First-principles data

Compound; System; Theory; Remark; (+6/0) charge transition level above the a-InGaZnO4 VBM [eV]
defect complex of an oxygen vacancy and an added sulfur atom near the a-HfO2/a-InGaZnO4 heterointerface; d_int = 5.7 Å (in a-HfO2, from interface #1); TASK; "one site in one model; the passivant doesn't stay bonded at the defect; includes a wider rearrangement of the stack; an unsure charge correction; the same calculation in HSE06 missed its lab check"; 2.12